Calculated properties

formula  space group  case  functional  remark  result
wurtzite-stannite CZTS  -  lead substitutional on tin (Pb_Sn), 1 in 4  DFT (LDA)  doubtful: it includes the strain energy of another functional's geometry  substitution energy 0.90 eV
hexagonal Sn2In3PtSr3  P-62m, No. 189  -  hybrid DFT (HSE06)  -  theoretical bandgap energy 0.00 eV
triclinic AlIn5N5As  P1, No. 1  neutral indium vacancy (V_In) (site 3 of 5), 24-atom cell  mBEEF  doubtful: a missing or small moment may come from starting with too little spin, or none  density of states within about 0.4 eV of the Fermi energy 0.321 states/eV per atom
tetragonal Al4Zn3Ba  P4/mmm, No. 123  silicon substitutional on aluminum (Si_Al), 1 in 16  optB88-vdW  doubtful: it includes the strain energy of another functional's geometry  substitution energy 0.49 eV
rhombohedral Al6Cu7  R-3m, No. 166  (10-11) facet, 4.1 Å film  DFT (PBEsol)  -  WF 4.48 eV
tin sesquioxide  -  antimony substitutional on tin (Sb_Sn) (6-fold site) in a sheet, 1 in 12  DFT (r2SCAN)  doubtful  VBM depth below vacuum 4.38 eV
orthorhombic PtCa2O4  Pbam, No. 55  nitrogen substitutional on oxygen (N_O) (next to 2 Pt), 1 in 16  hybrid DFT (HSE06)  -  theoretical largest Eg near the Fermi energy 2.197 eV; theoretical occupied-unoccupied gap 2.197 eV; total spin magnetic moment of the cell 1 μB; maximum local spin moment 0.622 μB
Sr2CuB2O6  P21/c  neutral O vacancy (site 1 of 3), 44-atom cell, from the pure elements  hybrid DFT (HSE06)  doubtful: it includes the strain energy of another functional's geometry  E_f 4.48 eV
hexagonal BiSnPt2  P-6m2, No. 187  (11-20) facet, 8.5 Å film  DFT (r2SCAN)  -  WF 4.50 eV
triclinic Mo10Zr10B2C13  P1, No. 1  far pair  HISS  -  density of states within about 0.4 eV of the Fermi energy 0.353 states/eV per atom
tetragonal Al2NiNb  P4/mmm, No. 123  (110) facet, 10.1 Å film  BLYP  -  density of states within about 0.2 eV of the Fermi energy 0.469 states/eV per atom
orthorhombic Pd4PtNb  Cmmm, No. 65  neutral platinum vacancy (V_Pt), 36-atom cell, from the pure elements  hybrid DFT (HSE06)  doubtful: it includes the strain energy of another functional's geometry  E_f 1.93 eV
hexagonal Bi2Ti6P  P-62m, No. 189  -  HSEsol+SOC  -  density of states within about 0.2 eV of the Fermi energy 0.555 states/eV per atom
rhombohedral AlBNP  R3m, No. 160  zinc substitutional on aluminum (Zn_Al), 1 in 13  r²SCAN+rVV10  -  substitution energy 2.00 eV
CoAsS  Pmn21  (010) surface, 9.1 Å film  HISS  doubtful: this k-mesh is coarse for a metal  WF 4.83 eV
LaCr2Si2C  P4/mmm  -  hybrid DFT (HSE06)  -  theoretical bandgap energy 0.00 eV
tetragonal In2Cu2PdPtZr2  P-4m2, No. 115  neutral zirconium-on-platinum antisite defect (Zr_Pt), 32-atom cell  DFT (LDA)  -  density of states within about 0.4 eV of the Fermi energy 0.552 states/eV per atom
trigonal In2CuNiPd  P3m1, No. 156  -  MACE-MPA-0 (machine-learned potential)  -  cell volume per atom 17.5 Å³ per atom
orthorhombic CoYGe2  Cmcm, No. 63  (100) facet, 4.1 Å film  DFT (r2SCAN)  -  γ_surf 1.26 J m-2
AlNbO4  C2/c  -  DFT (r2SCAN)  -  enthalpy of formation -3.09 eV atom⁻¹
Pb3TeO4I2  C2  neutral I-on-Pb antisite (site 2 of 3), 30-atom cell  DFT (PBEsol)  doubtful: the moment doesn't fit the electron count, so bands are partly filled on this k-mesh  total spin magnetic moment of the cell 0.668 μB; maximum local spin moment 0.183 μB
HgAsP  -  (11-20) film, about 9 Å thick (on the ordered crystal's own axes), with N for the outermost P  DFT (r2SCAN)  -  VBM depth below vacuum 4.90 eV
rocksaline MoMgN2  -  ruthenium substitutional on magnesium (Ru_Mg), 1 in 8  hybrid DFT (HSE06)  doubtful: it includes the strain energy of another functional's geometry  substitution energy 4.27 eV
monoclinic Sn6Ge3Si5  Cm, No. 8  gallium substitutional on tin (Ga_Sn) (site 3 of 6), 1 in 18  hybrid DFT (HSE06)  -  theoretical occupied-unoccupied gap 0.000 eV